cassiterite (stannic oxide), (H_i + In_Sn) complex, charge +1, spin 1/2, about C1 symmetry, nucleus: Sn with 6 O at 2.01 to 2.18 Å, 2.18 Å from the atom with the most spin | r2SCAN on HSE06 geometries (remark: the isotropic part lacks core polarization) | isotropic ¹¹⁹Sn hyperfine coupling a 123 MHz | axial ¹¹⁹Sn hyperfine coupling b (A∥ = a + 2b) 5.09 MHz